Simulation summary

| compound | space group | method | volume [Å³ per atom] |
|---|---|---|---|
| monoclinic ZrSi2N4 | P2_1/m, #11 | GFN1-xTB (tight binding) | 12.8 |
| orthorhombic PtInPb | Imma, #74 | LDA | 21.5 |